DFT results

CH3CH2O(ads) on Br-precovered Mo(110) with an Br areal density of 5.3 × 10^14 cm⁻², 1.12 nm² cell; rev-vdW-DF2 (remark: the layer rearranges into a higher form than its reference, and a lower one may exist); nearest surface Mo distance from adsorbate O 2.08 Å; length of the C–H bond in the adsorbed state 1.10 Å; C–C bond distance in the adsorbate 1.51 Å; length of the C–O bond in the adsorbed state 1.46 Å